{"formula": "Cs3AgF4", "sg": "Immm", "case": "(100) surface, 10.1 Å film", "xc": "HSE", "calculated smallest direct gap [eV]": 3.112}
{"formula": "cubic CaSiO3 perovskite", "sg": "Pm-3m", "case": "Co substituting for Ca, 1 in 7", "xc": "HSE", "remark": "doubtful: the cell's symmetry or starting geometry may have kept it from a lower structure", "calculated widest gap near the Fermi level [eV]": 4.015, "calculated gap between filled and empty levels [eV]": 4.015}